Task: estimate the optB88-vdW result for LuSbI6 (space group C2) (remark: doubtful: it includes the strain energy of another functional's geometry).
Answer: E_form -1.28 eV per atom

Q: What does MACE-MPA-0+D3(BJ) (machine-learned potential) give for a neutral Ge vacancy (VGe) (site 1 of 3) in BaSi2-type strontium digermanide (Ge-rich limit, 24-atom supercell)?
A: The formation enthalpy is 1.05 eV.

Q: What does MACE-MPA-0 (machine-learned potential) give for the (10-10) face of WNi2 (space group P6/mmm) (14.0-Å-thick slab)?
A: The specific surface energy is 2.76 J/m2.

Q: What does PBEsol give for a film, in (110) orientation, of MoPtPd (approximately 11 Å thick, indexed in the ordered unit cell, with Ni on the outermost Pd sites)?
A: The mean density of states in a window of roughly ±0.2 eV centred on E_F is 0.920 states/eV per atom.

Q: What does rMS-RPBEl give for SrRu2Ge2 (space group Fddd)?
A: The mean density of states in a window of roughly ±0.2 eV centred on E_F is 0.257 states/eV per atom.

Task: estimate the PBEsol result for a substitutional F impurity at the O site (FO) in Y4O (space group Pm-3m) (1 of 8 replaced).
Answer: mean density of states in a window of roughly ±0.4 eV centred on E_F 1.110 states/eV per atom

Task: estimate the PET-OMat-S (machine-learned potential) result for the (110) face of Fe5Pt2PdNi2 (space group P4/mmm) (7.4-Å-thick slab).
Answer: specific surface energy 2.11 J/m2

Q: What does LDA give for a substitutional Cl impurity at the O site (ClO) (2-fold site) in PdHgRh2O6 (space group Cmmm) (1 of 18 replaced) (remark: doubtful: it includes the strain energy of another functional's geometry)?
A: The ΔE_sub is 1.86 eV.